- MgHgH$_3$F (space group Amm2), at 8 GPa: PBEsol a-axis lattice constant 2.999 Å, length of lattice vector b 6.101 Å, lattice constant c 6.759 Å, D$_{calc}$ 6.632 g/cm³, average distance from each atom to its closest neighbor 1.832 Å, min. H–1NN distance 1.734 Å
- SnSi$_2$CGe$_2$ (space group Imm2), +2% biaxial strain in the (001) plane: PBEsol a-axis lattice constant 3.686 Å, length of lattice vector b 3.914 Å, lattice constant c 16.17 Å, D$_{calc}$ 4.730 g/cm³, average distance from each atom to its closest neighbor 2.245 Å, min. C–1NN distance 2.052 Å
- Ti3NbO8 (space group P2/m), +3% biaxial strain in the (100) plane: PBE a-axis lattice constant 4.543 Å, length of lattice vector b 3.072 Å, lattice constant c 9.701 Å, D$_{calc}$ 4.471 g/cm³, average distance from each atom to its closest neighbor 1.988 Å, min. O–1NN distance 1.948 Å
- Al$_2$B$_4$N$_3$P$_3$ (space group P3m1): rev-vdW-DF2 a-axis lattice constant 2.944 Å, lattice constant c 19.34 Å, D$_{calc}$ 2.655 g/cm³, average distance from each atom to its closest neighbor 1.836 Å